Simulation summary

## a regular Si-Si bond near the interface of SiO2 on Si(001), 0.2 Å into the amorphous SiO2 from interface 2, total charge 0, reaction: Si-Si + H2 → Si-H + H-Si
RPBE + transition-state theory with a kT/h prefactor results
remark: one path at one site in one model; a route with other bond changes is lower; not checked against measurements
decadic logarithm of the forward rate constant in 1/s, corrected for zero-point energy, at 125 °C: -16.1
decadic logarithm of the forward rate constant in 1/s, corrected for zero-point energy, at 400 °C: -4.0
log10 of the ZPE-corrected reverse rate constant in s⁻¹ at 125 °C: -10.1
log10 of the ZPE-corrected reverse rate constant in s⁻¹ at 400 °C: -0.5